Calculated properties

| crystal | symmetry | case | method | result |
|---|---|---|---|---|
| Br2S2Zr | C2/m | - | PBE0-1/3 | calculated minimum direct energy gap 3.721 eV |
| AgCuNi2O4 | P-6m2 | - | AM05+SOC | calculated E_gap 0.0 eV |
| AlB4N5 | I-4m2 | -2% uniaxial strain along [110] | G0W0+BSE | binding energy of the first direct exciton 0.375 eV; n(589 nm) with excitonic effects 2.146 |
| AlCl6In | C2 | - | r2SCAN+D3(BJ) | atomic volume 24 A^3/atom |